Simulation summary

splitting of the silicon model compound Si(OH)3-SiH3 at the Si-Si bond by NH3 in water, 3 additional explicit water molecules, 1 M etchant, associative mechanism | DLPNO-CCSD(T)/CBS//B3LYP-D4 plus ωB97M-V/SMD solvation (remark: this method missed its lab check) | Gibbs free energy barrier at 25 °C (largest rise from the reactants or any preceding minimum) 107.5 kJ mol⁻¹ | per-bond log10 TST rate (rate in s⁻¹) for 1 M etchant at T = 25 °C -6.0
the aqueous cleavage of the Si-O bond of SiH(OSiH3)2-OSiH3 (a cluster model of hydrogen silsesquioxane) by H3PO4, 3 further explicit waters, etchant at 1 mol/L, associative path | PBE0-D3(BJ)/SMD//B3LYP-D4 (remark: this method missed its lab check) | Gibbs free energy barrier at 25 °C (largest rise from the reactants or any preceding minimum) 73.9 kJ mol⁻¹ | per-bond log10 TST rate (rate in s⁻¹) for 1 M etchant at T = 25 °C -0.2
Ge–H oxidation in Ge(SiH3)F2–H (SiGe model cluster) by HO2⁻(aq), 3 extra explicit H2O, [etchant] = 1 M, multistep oxidation pathway | ωB97M-V/SMD//B3LYP-D4 (remark: this method missed its lab check; probably too high, as this functional overestimates saddles with a long O-O bond; ωB97M-V's barriers for Ge and SiGe are far above those from measured etch rates) | Gibbs energy of activation at 25 °C taken as the largest increase from the reactants or any preceding minimum on or off the reaction path 125.9 kJ mol⁻¹ | per-bond log10 TST rate (rate in s⁻¹) for 1 M etchant at T = 25 °C -9.3 | log_10 of the per-bond second-order Eyring rate constant (M⁻¹ s⁻¹) at 25 °C in the dilute limit -1.7
aqueous cleavage of the Si-H bond of Si(SiH3)(NH2)(OH)-H (a cluster model of silicon with nitrogen) by water, extra explicit H2O: 3, medium: pure water, mechanism: associative | ωB97M-V/C-PCM//B3LYP-D4 (remark: this method missed its lab check; probably overstates the barrier, as another protonated group would leave first) | Gibbs free energy barrier at 25 °C (largest rise from the reactants or any preceding minimum) 90.1 kJ mol⁻¹ | log10(k_Eyring/s⁻¹) per bond at 25 °C in pure water -3.0
aqueous oxidation of the Si-Si bond of SiH(SiH3)2-SiH3 (a cluster model of silicon) by peracetic acid with HF, one-step oxidation mechanism, with 3 additional explicit waters, etchant as a preformed complex at 1 M | ωB97M-V/C-PCM//B3LYP-D4 (remark: this method missed its lab check) | Gibbs free energy barrier at 25 °C (largest rise from the reactants or any preceding minimum) 123.5 kJ mol⁻¹ | per-bond log10 TST rate (rate in s⁻¹) for 1 M preassociated etchant at T = 25 °C -8.8
the aqueous cleavage of the Si-C bond of Si(CH2SiH3)(OH)2-CH2SiH3 (a cluster model of SiC or SiCO) by water (helped by H2PO4⁻), 3 further explicit waters, etchant at 1 mol/L, dissociative path | ωB97M-V/SMD//B3LYP-D4 (remark: this method missed its lab check) | Gibbs free energy barrier at 25 °C (largest rise from the reactants or any preceding minimum) 156.8 kJ mol⁻¹ | per-bond log10 TST rate (rate in s⁻¹) for 1 M etchant at T = 25 °C -14.7 | log_10 of the per-bond second-order Eyring rate constant (M⁻¹ s⁻¹) at 25 °C in the dilute limit -14.7
wet-etch step in which aqueous NH2OH, reacting through its O, breaks the In-O bond of In(OH)2(H2O)-OIn(OH)2(H2O) (cluster model for In2O3), explicit solvation by 3 extra H2O, etchant conc. 1 M, alternate mechanism to the lowest found, via initial addition of the new ligand to the metal | PBE0-D3(BJ)/SMD//B3LYP-D4 (remark: this method missed its lab check; the metal has fewer neighbors than in many solids, so may react far more easily than its film; the metal may hold too few waters; ωB97M-V's barriers on metals are below measured ones; forms with a further bridge, which can be much lower, were left out) | Gibbs free energy barrier at 25 °C (largest rise from the reactants or any preceding minimum) 45.9 kJ mol⁻¹
H2SO4-promoted Si–O hydrolysis in water of Si(CH3)(OH)2-OSiH3 (a cluster model of low-k organosilicate glass), 3 extra explicit H2O, [preassociated etchant] = 1 M, associative alternative to the lowest-energy path found | LC-ωPBE-D3(BJ)/SMD//B3LYP-D4 (remark: this method missed its lab check) | Gibbs free energy barrier at 25 °C (largest rise from the reactants or any preceding minimum) 85.3 kJ mol⁻¹